First-principles data

crystal & symmetry & case & theory & remark & result \\
\hline
WNi & Cmcm & - & HSE06 hybrid DFT & - & density of states within about 0.2 eV of the Fermi energy 0.548 states/eV per atom \\
HfMnRu$_{2}$ & P4/mmm & - & optB88-vdW+SOC & - & density of states within about 0.2 eV of the Fermi energy 0.545 states/eV per atom; maximum site-projected spin moment 3.228 μB; largest absolute orbital contribution to an atom's magnetic moment 0.040 μB \\
Ba$_{2}$Fe$_{2}$Rh$_{2}$BiAs$_{3}$ & C2 & - & r2SCAN+rVV10 & - & density of states within about 0.2 eV of the Fermi energy 0.521 states/eV per atom \\
MoAs$_{2}$ & C2/m & +1.5% uniaxial strain along [001] & HSE06 hybrid DFT & - & density of states within about 0.2 eV of the Fermi energy 0.142 states/eV per atom; ΔE vs. the undeformed cell 2.888 meV/atom; axial stress under uniaxial loading (tensile positive) 3.817 GPa \\
Hf$_{2}$FeCu & Fm-3m & - & DFT (PBEsol) & - & density of states within about 0.2 eV of the Fermi energy 0.707 states/eV per atom; average band velocity magnitude at E$_{F}$ 3.472 10⁵ m/s; spin polarization near E$_{F}$ 15.39 %; shear modulus (VRH average) 51.54 GPa; modulus of elasticity (Hill average) 139.6 GPa; elastic constant C$_{11}$ 217.2 GPa \\
Hf2CAl & R3m & - & DFT-LDA & - & density of states within about 0.2 eV of the Fermi energy 0.300 states/eV per atom; average band velocity magnitude at E$_{F}$ 5.218 10⁵ m/s \\
Sr$_{2}$Pd$_{3}$Ge & R-3m & - & SCAN+rVV10 & - & density of states within about 0.2 eV of the Fermi energy 0.441 states/eV per atom \\
Nb$_{3}$C$_{2}$ & P4/mbm & on the lattice of Nb3B2 & AM05 & - & density of states within about 0.2 eV of the Fermi energy 0.486 states/eV per atom \\
TiZrCrRu & P4mm & - & r2SCAN+SOC & - & density of states within about 0.2 eV of the Fermi energy 0.780 states/eV per atom; maximum site-projected spin moment 2.325 μB; largest absolute orbital contribution to an atom's magnetic moment 0.024 μB \\
FeS & P4/nmm & +2% uniaxial strain along [100] & r2SCAN+D3(BJ) & - & density of states within about 0.2 eV of the Fermi energy 0.444 states/eV per atom; average band velocity magnitude at E$_{F}$ 3.586 10⁵ m/s; ΔE vs. the undeformed cell 1.610 meV/atom; axial stress under uniaxial loading (tensile positive) 1.831 GPa \\
WC$_{2}$ & R-3m & - & r2SCAN meta-GGA & - & density of states within about 0.2 eV of the Fermi energy 0.219 states/eV per atom \\
La$_{3}$YO & Pm-3m & on the lattice of La3InO & mBEEF & doubtful & density of states within about 0.2 eV of the Fermi energy 0.752 states/eV per atom \\